Computed values

* Ga2MgSe3Te [C2, #5]: vdW-DF-cx CBM effective mass 0.19 m0
* BaCu4P2 [C2/m, #12]: PET-OMat-S (machine-learned potential) (remark: without LO-TO splitting) highest Γ-point phonon frequency 329 cm^-1
* Ba2CoO6Pt [I4/mmm, #139]: PBEsol (remark: not the ground state) mean density of states in a window of roughly ±0.4 eV centred on EF 0.621 states/eV per atom, electron spin polarization in an energy window around EF -66.34 %, highest spin magnetic moment among all atomic sites 2.770 Bohr magnetons
* CoGaSc2 [Fm-3m, #225]: PBEsol+SOC (remark: not the ground state) mean density of states in a window of roughly ±0.2 eV centred on EF 0.622 states/eV per atom, magnitude of the largest atomic orbital magnetic moment 0.017 Bohr magnetons
* Pd12AgSn3 [P4/mmm], Sb substituting for Sn (site 1 of 2), 1 in 6: HSE06 mean density of states in a window of roughly ±0.4 eV centred on EF 0.437 states/eV per atom
* c-BP, Sb-for-B substitution (Sb(B)), 1 in every 27 substituted: TPSS (remark: doubtful: it includes the strain energy of another functional's geometry) energy of substitution 6.4 eV
* LaCr2Si2C [P4/mmm], Mn substituting for Cr, 1 in 8: r²SCAN (remark: doubtful: it includes the strain energy of another functional's geometry) energy of substitution -0.8 eV
* C2NiSc(100) surface [P4/nmm, #129], 10.0 Å thick film: r²SCAN E_surf 2.2 J m⁻²